We ran DFT-PBEsol on a Ca_La× center in rhombohedral CaLaTi2O6 (#155) (40-atom cell, from the pure elements) and found that its defect formation energy is 0.49 eV. We ran BEEF-vdW on a neutral V vacancy in VCuZn6 (P4/mmm) (32-atom cell) and found that its density of states within about 0.4 eV of the Fermi level is 0.384 states/eV per atom, its spin polarisation near the Fermi level is 9.08 %, its net spin moment of the cell is 1.452 μB and its largest spin moment on one atom is 0.785 μB. When a Sn_Ta center (site 2 of 2) in orthorhombic HfTa2NbC4 (#25) (1 in 8) is calculated with DFT (LDA) (remark: doubtful: it includes the strain energy of another functional's geometry), the substitution energy is 5.39 eV. We ran rVV10 on monoclinic Hf2VS3Se3 (#8) and found that its net moment is 0.12 μB per atom. We ran PET-OMAD-S (machine-learned potential) on the (100) surface plane of tetragonal SrZn2As2 (#139) (8.0 Å film) and found that its surface energy is 0.79 J/m². We ran r²SCAN+rVV10 on a sheet of h-BN (P63/mmc) (1 layer) and found that its mean distance to the nearest neighbour is 1.444 Å, its height between the outermost atoms is 0.000 Å and its lattice constant a is 2.501 Å. We ran PET-OMat-S (machine-learned potential) on an In_Al× center (next to 11 Al and 1 In) in tetragonal InAl8 (#139) (27-atom cell, Al-rich) and found that its defect formation energy is -0.03 eV. We ran r²SCAN+D3(BJ)-ATM on the (100) surface of Nb2TiVO8 (Cmmm) (9.9 Å film) and found that its density of states within about 0.2 eV of the Fermi level is 0.267 states/eV per atom, its spin polarisation near the Fermi level is 88.89 % and its largest spin moment on one atom is 2.012 μB. When tetragonal ReIr4 (#87) is calculated with DFT-PBEsol, the elastic constant C33 is 648.4 GPa, the elastic constant C44 is 293.2 GPa, the Poisson's ratio (Hill average) is 0.242, the longitudinal speed of sound in a polycrystal is 5.631 km/s, the transverse speed of sound in a polycrystal is 3.286 km/s and the elastic Debye temperature is 449.0 K. When a Co_La× center in tetragonal La2Co3PtAs4 (#115) (30-atom cell) is calculated with DFT-r2SCAN, the mean outward shift of the defect site's first shell of neighbours is -0.032 Å and the largest shift of a host atom is 0.139 Å. We ran DFT-r2SCAN on an Ag_i× center in rhombohedral Ag3GaBi3S8 (#166) (30-atom cell, from the pure elements) and found that its defect formation energy is -0.53 eV. When Ru3Ir2NiAl2 (P4/mmm) is calculated with HISS, the density of states within about 0.2 eV of the Fermi level is 0.451 states/eV per atom. When GaNbO4 (P2/c) is calculated with EV93, the mean electronic relative permittivity is 5.193 and the long-wavelength refractive index (mean over directions) is 2.279. We ran DFT-HSE06 on tetragonal Ta3W4Mo (#123) and found that its theoretical band gap is 0.00 eV. When the (0001) surface plane of trigonal TaAlSi (#153) (9.0 Å film) is calculated with WC, the work function is 4.21 eV. When orthorhombic Mg5Zn2In (#69) is calculated with DFT-PBEsol, the density of states within about 0.4 eV of the Fermi level is 0.390 states/eV per atom.